Computed values

Within r²SCAN+rVV10 with HSE06 band edges, the CaO (100)/CsPbF<sub>3</sub> (100) heterointerface is found to have an E<sub>v</sub>(CaO) - E<sub>v</sub>(CsPbF<sub>3</sub>) of -1.05 eV and an E<sub>c</sub>(CaO) - E<sub>c</sub>(CsPbF<sub>3</sub>) of 1.50 eV.

the La<sub>2</sub>SiO<sub>5</sub> (10-1)/KF (100) heterointerface was studied in r²SCAN+rVV10 with HSE06 band edges, where its E<sub>v</sub>(La<sub>2</sub>SiO<sub>5</sub>) - E<sub>v</sub>(KF) equals 2.76 eV and its E<sub>c</sub>(La<sub>2</sub>SiO<sub>5</sub>) - E<sub>c</sub>(KF) equals 0.605 eV.

Within r²SCAN+rVV10 with HSE06 band edges, the TlBiTe<sub>2</sub> (10-14)/Ge (100) heterointerface is found to have an E<sub>v</sub>(TlBiTe<sub>2</sub>) - E<sub>v</sub>(Ge) of -0.222 eV and an E<sub>c</sub>(TlBiTe<sub>2</sub>) - E<sub>c</sub>(Ge) of -0.697 eV.

the InAs<sub>0.1875</sub>P<sub>0.6875</sub>Sb<sub>0.125</sub>/Ga<sub>0.5</sub>In<sub>0.5</sub>Sb heterojunction on a (001) GaSb substrate was studied in HSE06 + SOC, where its E<sub>c</sub>(Ga0.5In0.5Sb) - E<sub>c</sub>(InAs0.1875P0.6875Sb0.125) equals 0.485 eV, its E<sub>v</sub>(InAs0.1875P0.6875Sb0.125) - E<sub>v</sub>(Ga0.5In0.5Sb) equals -0.756 eV, its calculated band gap of InAs<sub>0.1875</sub>P<sub>0.6875</sub>Sb<sub>0.125</sub> equals 0.600 eV and its calculated band gap of Ga0.5In0.5Sb equals 0.328 eV.

Within r²SCAN+rVV10, the Ag (100)/Pb<sub>2</sub>ZrTiO<sub>6</sub> (110) [perovskite (100)] interface (remark: this method failed a lab check: work of separation) is found to have a work of separation W<sub>sep</sub> of 1.06 J m-2.

the Nb<sub>2</sub>GaC (0001)/Ca<sub>2</sub>Pt<sub>3</sub>O<sub>8</sub> (0001) interface was studied in r²SCAN+rVV10, where its shortest interatomic distance across the interface equals 1.97 Å.

Within r²SCAN+U, CaNi<sub>4</sub>O<sub>8</sub> [R-3m] is found to have an ε<sub>misfit</sub> (best symmetry-preserving match on α-Al₂O₃(0001)) of 12.7 %, a minimum coincidence cell area A<sub>min</sub> on sapphire(0001) for strain up to 2% of 74 Å², a misfit strain for the best simple symmetry-preserving match to Co(0001) of 12.7 % and an ε<sub>misfit</sub> (best simple match on α-Al₂O₃(0001)) of 12.7 %.

the TmTl (111)/Sc<sub>5</sub>Si<sub>3</sub> (0001) interface was studied in r²SCAN+rVV10, where its work of separation W<sub>sep</sub> equals 2.08 J m-2, its shortest interatomic distance across the interface equals 2.80 Å and its contact potential difference V<sub>CPD</sub> equals 0.533 eV.